First-principles data

crystal; space group; theory; unit-cell parameter a [Å]; c lattice constant [Å]; observed
Ca3CoRhO6; No. 167; DFT (r2SCAN); 9.140; 10.71; a = 9.202, c = 10.73 Å (298 K, powder X-ray diffraction)